Calculated properties

| compound | symmetry | system | theory | remark | result |
|---|---|---|---|---|---|
| reaction Rh(CH2CHCHCH2)(Cp)* → Rh(CH2CHCHCH)(Cp)* + H* on Rh(111) | - | - | r²SCAN+rVV10//rev-vdW-DF2 | this method puts whole depositions too far uphill; the slab's lower magnetic state isn't used | reaction energy for separately adsorbed reactants and products -0.72 eV |
| Si3N4 | P63/m | β-Si3N4-type structure, in hydrostatic tension | r2SCAN meta-GGA | - | elastic strain energy per atom at an average linear strain of 0.8% 4.6 meV atom⁻¹; elastic strain energy per atom at an average linear strain of 2% 28.0 meV atom⁻¹; elastic strain energy per atom at an average linear strain of 4% 106.1 meV atom⁻¹; elastic strain energy per atom at an average linear strain of 6% 226.0 meV atom⁻¹; elastic strain energy per atom at an average linear strain of 8% 380.0 meV atom⁻¹; elastic strain energy per atom at an average linear strain of 10% 561.4 meV atom⁻¹ |
| near-interface Si dangling bond with two Si and one Ge back-bonds at SiO₂ on Si-strained Si₀.₅Ge₀.₅(001) | - | 0.8 Å into the Si0.5Ge0.5 from interface 2, total charge 0, reaction: Si• + H2O → Si-OH + H | HISS + transition-state theory with a kT/h prefactor | one path at one site in one model; the bonds that change differ from those named; the released atom ends up bonded, not free; an end point may not be fully relaxed; not checked against measurements | decadic logarithm of the forward rate constant in 1/s, corrected for zero-point energy, at 125 °C 0.4; decadic logarithm of the forward rate constant in 1/s, corrected for zero-point energy, at 400 °C 5.7; zero-point-corrected log10 of the reverse reaction rate in s⁻¹ at 125 °C -7.0; zero-point-corrected log10 of the reverse reaction rate in s⁻¹ at 400 °C 1.4 |
| Ge–H bond scission by HF₂⁻(aq) in the GeH(GeH₃)₂-H cluster model of germanium | - | 6 further explicit waters, etchant at 1 mol/L, direct path with no adduct | LC-ωPBE-D3(BJ)/SMD//B3LYP-D4 | this method missed its lab check; ωB97M-V's barriers for Ge and SiGe are far above those from measured etch rates | Gibbs energy of activation at 25 °C taken as the largest increase from the reactants or any preceding minimum 136.5 kJ/mol; decadic logarithm of the Eyring–Polanyi rate per bond in s⁻¹ at 25 °C with etchant at 1 mol dm⁻³ -11.1 |
| ionizing electron–MnI(CO)₂ collision in the gas phase that yields the MnI(CO) cation, a neutral CO fragment and 2 free electrons | - | - | CCSD(T)//ωB97X-D3(BJ) | not checked against measurements | thermodynamic threshold energy at 0 K 7.54 eV |
| acetylacetone (enol) adsorbed on amorphous Si2N2O with 1.7 NH2, 3.4 OH and 3.4 NH per nm² | - | coverage 0.85 per nm², intact | r²SCAN+rVV10 | not checked against measurements; one small patch, and a learned potential made the glass; the surface is metastable, as it has a lower form | adsorption energy, negative when adsorption is favourable -0.81 eV |
| the reaction SiH4* → SiH3* + H* on Ni/Si-terminated NiSi(111) precovered with 1.3 (Cp) per nm² | - | 1.54 nm² cell | RPBE//rev-vdW-DF2 | the barrier may be too low, as DFT didn't follow the whole path; the clean surface's cell may differ in width; the clean surface's value is doubtful; it binds differently on the clean surface | transition-state destabilization relative to the clean surface, both energies referenced to the gas (positive = less stable) -0.03 eV |
| amorphous In-Ga-Zn oxide (In:Ga:Zn = 4:2:3) | - | O atom (bonded to 3 In and 1 Zn; 2.97 Å from the defect) at an O vacancy holding one H (charge +1; as H on metal; the missing O was bonded to 2 In and 1 Ga; nearest metals Ga at 1.7 Å, In at 2.2 Å, In at 2.3 Å, Zn at 2.7 Å and Zn at 3.5 Å) | HSE06 on r²SCAN geometries | such values missed their lab check; a learned potential made the glass | C_Q(¹⁷O) -2.54 MHz |
| α-Al2O3 | R-3c | Br on O's site, net spin 2 μB at charge +3 and 1 μB at charge +2 | HISS | one charge is never the lowest (negative U); the spin is unsure; such values missed their lab check | ΔE_rel at q = +3, initial geometry q = +2 1.50 eV; HR factor, q = +3, starting at the q = +2 geometry 28; effective vibrational quantum ħΩ at charge +3 along the generalized coordinate Q between charge states +3 and +2 46 meV; ΔE_rel at q = +2, initial geometry q = +3 1.69 eV; HR factor, q = +2, starting at the q = +3 geometry 30; effective vibrational quantum ħΩ at charge +2 along the generalized coordinate Q between charge states +3 and +2 50 meV |
| F_i at the CoSi₂(111)/Ru(0001) CSL interface (Si-terminated CoSi₂) | - | one solute atom per 0.86 nm², matched at 7:13 surface cells, rotated by 5.2°, Ru strained by 2% and 2% | GGA-PBEsol | not checked against measurements; an idealized interface, with no sites tried inside the Ru | ground-state-site segregation energy from an interstitial site in bulk CoSi₂ (negative if energetically favourable) -1.13 eV |
| ordered Sc₀.₁₂₅Al₀.₈₇₅N | Cm | molybdenum atom occupying an aluminum lattice site (Mo_Al), an ordered alloy, on the 2a site with 4 N neighbours at a mean 1.91 Å, with the pure elements as reservoirs | HSE06 hybrid DFT | a hybrid suits this metal reservoir poorly; not checked against measurements | formation energy ΔEf with the Fermi level at the center of the bandgap 3.89 eV; favoured charge state with the Fermi energy at the middle of the band gap 1 e; formation energy E_f of the defect with charge +3 for a Fermi level at the top of the valence band -1.76 eV; formation energy E_f of the defect with charge +2 for a Fermi level at the top of the valence band -0.66 eV; formation energy E_f of the defect with charge +1 for a Fermi level at the top of the valence band 1.21 eV; formation energy E_f of the defect with charge 0 for a Fermi level at the top of the valence band 4.70 eV |
| amorphous Ga-Zn oxide (Ga:Zn = 1:1) | - | Zn atom (neighbours O at 1.89, 1.90, 1.95 and 2.34 Å; nearest metal Zn at 3.05 Å; 4.89 Å from the defect) at an O vacancy (charge +1; the missing O was bonded to 2 Ga and 2 Zn; nearest metals Zn at 1.9 Å, Ga at 2.0 Å, Ga at 2.5 Å, Zn at 2.6 Å and Zn at 3.1 Å) | r2SCAN meta-GGA | a learned potential made the glass; this form is never the stable one in HSE06 | local s spin magnetization inside the PAW sphere 0.003 electrons; p-orbital spin population in the atom's PAW sphere 0.003 electrons; spin-up minus spin-down d occupation in the atom's PAW sphere 0.001 electrons |
| gaseous RuF3Cl⁺ | - | cation of: chlorotrifluororuthenium | ωB97M-V//ωB97X-D3(BJ) | a ground state's spin is unsure | multiplicity of the most stable spin state 2 |
| C | Fd-3m | B on C's site next to a vacancy of C, in its lowest form at each charge | r2SCAN meta-GGA | - | lowest eigenvalue of the elastic dipole tensor in charge state 0 (positive for lattice expansion) -2.4 eV; middle principal value of the elastic dipole tensor Pij at q = 0 (positive = expands the crystal) 3.3 eV; largest principal value of the elastic dipole tensor in charge state 0 (positive for lattice expansion) 12.5 eV |
| Dy-doped anatase TiO₂ with 2 Dy substituting for Ti and 1 oxygen vacancy per 16 formula units | - | lowest arrangement found, stress-free, space group Pm, the ideal anatase cell's axes a ≤ b | DFT-LDA | the same calculation in r2SCAN+rVV10 missed its lab check; the anatase cell is probably only metastable; functionals disagree on whether it's polar; the cell is polar, so this may be a frozen ferroelectric's response | soft-mode frequency (E ∥ a) 33 cm^-1; soft-mode frequency ωs in the b direction 107 cm^-1; soft-mode frequency ωs in the c direction 359 cm^-1; soft-mode fraction of the ionic dielectric constant along a 0.59; soft-mode fraction of the ionic dielectric constant along b 0.13; fraction of the c-axis ionic permittivity due to the soft mode 0.12 |
| non-crystalline In-Ga oxide of metal composition In:Ga = 1:5 | - | Ga atom (neighbours O at 1.82, 1.86, 1.99 and 2.03 Å; nearest metal Ga at 2.81 Å; 1.82 Å from the defect) at an O vacancy (charge +1; the missing O was bonded to 3 Ga; nearest metals Ga at 1.6 Å, Ga at 1.8 Å, Ga at 2.1 Å, Ga at 3.2 Å and Ga at 3.9 Å) | LAK on r²SCAN geometries | a learned potential made the glass; this form is never the stable one in HSE06 | local s spin magnetization inside the PAW sphere 0.032 electrons; p-orbital spin population in the atom's PAW sphere 0.048 electrons; spin-up minus spin-down d occupation in the atom's PAW sphere 0.014 electrons |
| gaseous MoHF | - | name: fluorohydridomolybdenum | ωB97M-V//ωB97X-D3(BJ) | - | Mo 4d contribution to the orbital from which the electron is removed in vertical ionisation 50 %; Mo 5s contribution to the orbital from which the electron is removed in vertical ionisation 38 %; F 2p contribution to the orbital from which the electron is removed in vertical ionisation 5 %; vacated-MO fraction outside the free atoms' occupied AO shells (vertical ionization) 5 %; rms radius of the hole orbital for vertical ionization 1.5 angstrom |
| a shorted capacitor of polar (Pca21) Hf0.5Zr0.5O2 (001) between Si-ended MoSi2(001) electrodes | - | 8 cation planes thick, ordered alloy, tetragonal MoSi2 strained to fit the film, abrupt single-domain model, polarization counted from cubic fluorite, polarized from bottom to top, with one O vacancy in the outermost layer at the top interface, one per 53 Å², neutral cell, planes counted from the interface that the polarization points away from | r²SCAN+rVV10 | not checked against measurements | out-of-plane polar cation–anion displacement δz in cation plane 2 0.29 angstrom; out-of-plane polar cation–anion displacement δz in cation plane 3 0.30 angstrom; out-of-plane polar cation–anion displacement δz in cation plane 4 0.30 angstrom; out-of-plane polar cation–anion displacement δz in cation plane 5 0.31 angstrom; out-of-plane polar cation–anion displacement δz in cation plane 6 0.31 angstrom; out-of-plane polar cation–anion displacement δz in cation plane 7 0.32 angstrom |
| the transition state of the gas-phase abstraction MoO2I2 + CH3 → MoO2I + CH3I | - | doublet path | ωB97X-D3(BJ) | - | bond-breaking Mo···I distance 2.55 angstrom; order of the breaking molybdenum-iodine bond from Mayer analysis 1.11; forming C–I bond length 2.70 angstrom; forming-bond C-I Mayer BO 0.33 |
| an isolated pair of neutral Nb and Ir atoms | - | lowest electronic state found, spin-unrestricted | scalar-relativistic r²SCAN | - | net number of unpaired electrons at 0.45 Å 4; net number of unpaired electrons at 0.5 Å 4; net number of unpaired electrons at 0.6 Å 4; net number of unpaired electrons at 0.7 Å 4; net number of unpaired electrons at 0.8 Å 2; net number of unpaired electrons at 0.9 Å 2 |
| orthorhombic V₂C | - | r2SCAN structure, axes a < c < b | PBEsol + Boltzmann transport with a constant relaxation time | the same calculation in r2SCAN missed its lab check on Hall coefficients for a constant mean free path | weak-field ordinary Hall coefficient at 295 K with the magnetic field along the a axis 5.46 ×10⁻¹⁰ m³/C; normal Hall coefficient at 295 K (low field along b, negative for n-type conduction) 0.206 ×10⁻¹⁰ m³/C; 295 K low-field ordinary Hall coefficient (B along c, electrons negative, holes positive) 1.88 ×10⁻¹⁰ m³/C; directional mean of the ordinary Hall coefficient for ωcτ ≪ 1 at 295 K (RH < 0 for electrons) 2.51 ×10⁻¹⁰ m³/C |
| bare (110) face of tungsten | - | reaction Mo(MeCp)(CO)2(NO) → O* + C8H7MoNO2* (Mo(MeCp)(CO)2(NO) = dicarbonyl(methylcyclopentadienyl)(nitrosyl)molybdenum) at a full inhibitor layer of aniline (bound by aniline → C6H6N* + ½ H2; 2.0 per nm²), 1.48 nm² cell, gas at 10 Pa | transition-state theory on optB88-vdW//r²SCAN+rVV10 | not checked against measurements; an upper limit; with estimated vibrations | log10 of the net rate per site in s⁻¹ at 150 °C, ignoring competing reactions 4.2; log10 of the net rate per site in s⁻¹ at 250 °C, ignoring competing reactions 4.2; log10 of the net rate per site in s⁻¹ at 350 °C, ignoring competing reactions 4.1 |
| gas-phase dissociative ionization e⁻ + NbEtF4 → NbEtF3⁺ + F + 2 e⁻ | - | - | B2GP-PLYP-D3(BJ)//ωB97X-D3(BJ) | not checked against measurements | thermodynamic threshold energy at 0 K 12.66 eV |
| Co_3/ML-WS₂ (ML = monolayer) | - | - | r²SCAN+rVV10 | this method missed its lab check; reactions weren't searched for, so a lower one may exist | energy of the configuration with broken surface bonds relative to the lowest-energy intact one -1.95 eV |
| the gas-phase dissociative ionization e⁻ + TiCl(OEt) → Ti(OEt)⁺ + Cl + 2 e⁻ | - | - | PBE0-D3(BJ)//ωB97X-D3(BJ) | not checked against measurements | thermodynamic threshold energy at 0 K 11.24 eV |
| transition state of the gas-phase ligand exchange Ru(C2H5)Cp(CO)2 + AlI3 → RuCpI(CO)2 + Al(C2H5)I2 | - | singlet path | ωB97X-D3(BJ) | - | unsigned imaginary frequency νi 119 cm^-1; Hirshfeld group charge Q of the atoms originating from the first reactant 0.40 e |
| amorphous SiBCN (hydrogen content 8 at.%, cell composition Si₂₈B₂₄N₅₄C₈H₁₀) | - | reaction Si-C + H2 → Si-H + H-C of one molecule with one Si-C bond, at one 1.9 Å bond picked as typical, with the attacked Si bonded to 2 N and 2 C, and the leaving C to 2 B and 2 Si at angles of 95°, 115° and 130° to the bond, in the product | r²SCAN+rVV10 | the glass is a bond-switching model | atoms-in-molecules (AIM) charge on the Si undergoing attack 2.90 e; q_Bader(leaving C) -1.93 e; net atomic charge of the molecule's attacking H from Bader analysis -0.67 e; Bader charge on the transferred H atom -0.04 e |
| amorphous phase of In-Ga-Zn-O with 1:1:2 cation stoichiometry | - | Ga atom (bonded to 5 O; 3.02 Å from the defect) at interstitial H (charge +1; as a hydroxyl; nearest metals Zn at 2.3 Å, Zn at 2.5 Å, Ga at 2.5 Å, In at 2.9 Å and Ga at 3.0 Å) | LAK on r²SCAN geometries | such values missed their lab check; a learned potential made the glass | ⁷¹Ga quadrupole coupling C_Q (eQV_zz/h) 23.7 MHz |
| gaseous Zr(CF3)(OMe)3 | - | name: trimethoxo(trifluoromethyl)zirconium | B2GP-PLYP-D3(BJ)//ωB97X-D3(BJ) | not checked against measurements | VIE 9.85 eV; IP_ad (cation rearranges during geometry optimization) 8.69 eV; adiabatic electron affinity EA_ad 0.18 eV; first VDE of the corresponding monoanion 1.26 eV |
| reaction Rh(acac)* → Rh(CH3C(O)CC(CH3)O)* + H* on Al/Rh-terminated RhAl(110) | - | acac: acetylacetonate | r²SCAN+rVV10//rev-vdW-DF2 | the same calculation in rev-vdW-DF2 missed its lab check | activation energy from the adsorbed reactant 0.75 eV |
| gaseous BCl2(OPh) | - | - | PBE0-D3(BJ) | - | d(B-Cl), centre to ligand 1.749 angstrom; d(B-O), centre to ligand 1.341 angstrom; IAO net atomic charge on the central boron atom 0.35 e; Bader charge of the central B atom 2.19 e |
| NiAl | Pm-3m | isolated [111] nanowire with a diameter of 1.49 nm, made, 74 atoms per repeat, as Al37Ni37, 300 K, current along the wire | r2SCAN meta-GGA | not checked against measurements | ballistic conductance for a Fermi level shift of -0.2 eV 13.6 G₀; ballistic conductance for a Fermi level shift of -0.1 eV 17.2 G₀; ballistic conductance for a Fermi level shift of +0.1 eV 17.7 G₀; ballistic conductance for a Fermi level shift of +0.2 eV 15.2 G₀ |